When Cu2Ir3La in P6/mmm is calculated with r2SCAN, the out-of-plane (c-axis) ρλ product is 12.78 10⁻¹⁶ Ω m². We ran r2SCAN on Ag2NbZr3 in P4/mmm (constrained to the Zr3NbPd2 lattice) and found that its out-of-plane (c-axis) ρλ product is 15.96 10⁻¹⁶ Ω m². When Al5Cu in P-3m1 is calculated with PBEsol, the out-of-plane (c-axis) ρλ product is 8.331 10⁻¹⁶ Ω m². We ran r2SCAN on Cd2LaZn3 in P6/mmm and found that its out-of-plane (c-axis) ρλ product is 15.21 10⁻¹⁶ Ω m². We ran r2SCAN on Ni2WTi3 in P4/mmm and found that its out-of-plane (c-axis) ρλ product is 13.84 10⁻¹⁶ Ω m². We ran r2SCAN on Sr5Ga in P4/mmm (on the lattice of Ca5Ga) and found that its out-of-plane (c-axis) ρλ product is 95.83 10⁻¹⁶ Ω m². When Al4CuCo in R-3m is calculated with r2SCAN, the out-of-plane (c-axis) ρλ product is 11.45 10⁻¹⁶ Ω m². We ran r2SCAN on Y3Sb2Te in P-3m1 and found that its out-of-plane (c-axis) ρλ product is 34.27 10⁻¹⁶ Ω m². When Zn2Ir2La in I4/mmm is calculated with r2SCAN, the out-of-plane (c-axis) ρλ product is 14.91 10⁻¹⁶ Ω m². When Ru3W in P4/mmm is calculated with r2SCAN, the out-of-plane (c-axis) ρλ product is 10.23 10⁻¹⁶ Ω m². We ran r2SCAN on InY3N in Pm-3m (+1.5% isotropic strain within the (001) plane) and found that its out-of-plane (c-axis) ρλ product is 24.11 10⁻¹⁶ Ω m², its E_strain is 6.274 meV atom⁻¹ and its average in-plane stress (tensile positive) is 2.890 GPa. We ran PBEsol on Pd2LuGe2 in I4/mmm and found that its out-of-plane (c-axis) ρλ product is 7.453 10⁻¹⁶ Ω m². When Zn3Hf in P4/mmm is calculated with r2SCAN, the out-of-plane (c-axis) ρλ product is 12.21 10⁻¹⁶ Ω m². We ran PBEsol on AlRu5 in P-62m (constrained to the Cu5Al lattice) and found that its out-of-plane (c-axis) ρλ product is 7.634 10⁻¹⁶ Ω m². We ran PBEsol on HfTiC2 in R-3m (constrained to the TiVC2 lattice) and found that its out-of-plane (c-axis) ρλ product is 20.94 10⁻¹⁶ Ω m². When GaCu2LaGe in I4mm is calculated with r2SCAN, the out-of-plane (c-axis) ρλ product is 11.28 10⁻¹⁶ Ω m².